First-principles data

Task: estimate the DFT (PBEsol) result for Na4CdAs2 (space group No. 166) ((0001)-plane biaxial strain: -1.2%).
Answer: mean electron mass 0.14 electron masses

Q: What does r2SCAN meta-GGA give for Ba2MgS3 (space group No. 164)?
A: The mean electron mass is 0.46 electron masses.

Task: estimate the r2SCAN meta-GGA result for MgC2 (space group No. 12).
Answer: mean electron mass 0.46 electron masses

Q: What does DFT-LDA give for Ge4SeTe3 (space group No. 6) (uniaxial [100] strain of -0.8%) (remark: doubtful: the gap is so narrow that the bands may be inverted)?
A: The mean electron mass is 0.11 electron masses.

Task: estimate the DFT-LDA result for Pb3STeSe (space group No. 12) ((100)-plane biaxial strain: +2.4%) (remark: doubtful: the gap is so narrow that the bands may be inverted).
Answer: mean electron mass 0.13 electron masses

Task: estimate the rev-vdW-DF2 result for CB4Cl6O (space group No. 160) (+3% [0001]/[11-20] shear strain) (remark: doubtful: the result may have an error that comes from the set-up or the analysis).
Answer: mean electron mass 3.07 electron masses

Q: What does r2SCAN meta-GGA give for LiBa4Ta3O12 (space group No. 229)?
A: The mean electron mass is 0.80 electron masses.

Q: What does DFT (PBEsol) give for W3MoO12 (space group I4mm) (at 9 GPa) (remark: doubtful)?
A: The mean electron mass is 0.23 electron masses.

Q: What does DFT (PBEsol) give for Ag2ZnGa2S5 (space group No. 8) ((001)-plane biaxial strain: -0.5%)?
A: The mean electron mass is 0.13 electron masses.

Task: estimate the GLLB-SC result for CsO2Cl (space group Cmcm) (-1.5% biaxial strain in the (100) plane) (remark: doubtful: the differences between the cells may be largely numerical noise or rounding).
Answer: mean electron mass 1.01 electron masses

Task: estimate the r2SCAN meta-GGA result for LuNbO4 (space group No. 88) (lattice parameters set to LuBiO4 values).
Answer: mean electron mass 2.18 electron masses

Q: What does rev-vdW-DF2 give for As2OS2 (space group No. 12)?
A: The mean electron mass is 0.43 electron masses.

Q: What does r2SCAN meta-GGA give for MoS3 (space group No. 173) (remark: doubtful)?
A: The mean electron mass is 0.78 electron masses.

Task: estimate the r2SCAN+rVV10 result for HfZr3O8 (space group No. 1) ((001)-plane biaxial strain: +0.75%) (remark: doubtful).
Answer: mean electron mass 1.90 electron masses

Task: estimate the MGGAC result for BiCrCl6 (space group C2).
Answer: mean electron mass 2.43 electron masses

Task: estimate the mTASK result for TeSe3O (space group No. 1) (uniaxial [010] strain of +4.5%) (remark: doubtful).
Answer: mean electron mass 0.65 electron masses

Task: estimate the DFT-LDA result for Pb3ZnSeTe3 (space group No. 156).
Answer: mean electron mass 0.34 electron masses

Q: What does DFT (PBEsol) give for NaHTe (space group No. 11)?
A: The mean electron mass is 0.48 electron masses.

Q: What does optB88-vdW give for AgAlS2 (space group No. 33) (uniaxial [001] strain of +1.5%)?
A: The mean electron mass is 0.22 electron masses.

Task: estimate the r2SCAN+rVV10 result for Sn2SeTe (space group No. 31) (uniaxial [100] strain of +0.8%).
Answer: mean electron mass 0.22 electron masses

Task: estimate the rVV10 result for C4H4TlI3N2 (space group No. 2) (+1.5% strain along [010], no Poisson relaxation) (remark: doubtful).
Answer: mean electron mass 1.67 electron masses

Task: estimate the DFT-LDA result for MgSn3O4 (space group No. 99).
Answer: mean electron mass 0.49 electron masses

Task: estimate the DFT-LDA result for HfO2 (space group No. 31) (+3.38% [100]/[010] shear strain).
Answer: mean electron mass 1.03 electron masses

Q: What does DFT-LDA give for C6H2B2Cl2Se4 (space group No. 2) (at 2 gigapascals)?
A: The mean electron mass is 1.10 electron masses.

Q: What does DFT (PBEsol) give for KO (space group No. 64) (uniaxial [100] strain of -1.5%)?
A: The mean electron mass is 0.97 electron masses.

Q: What does r2SCAN+rVV10 give for rhombohedral BN (+1.5% [1-100]/[11-20] shear strain)?
A: The mean electron mass is 0.49 electron masses.

Task: estimate the TM result for Ga4Al3P3As4 (space group No. 44).
Answer: mean electron mass 0.34 electron masses

Q: What does r2SCAN meta-GGA give for Li2MgSiS4 (space group No. 82) (biaxially strained by +2% in the (001) plane, cell otherwise fixed)?
A: The mean electron mass is 0.50 electron masses.

Task: estimate the mBJ result for SnGe2SiO8 (space group Cmmm) (+1.6% uniaxial strain along [010]).
Answer: mean electron mass 0.32 electron masses

Q: What does DFT (PBEsol) give for MgCdZn4S6 (space group No. 156)?
A: The mean electron mass is 0.18 electron masses.

Q: What does DFT (PBEsol) give for Ag2InGaO4 (space group No. 149)?
A: The mean electron mass is 0.30 electron masses.

Q: What does r2SCAN+D3(BJ) give for VS2H (space group No. 160) (lattice parameters set to TaS2H values)?
A: The mean electron mass is 1.44 electron masses.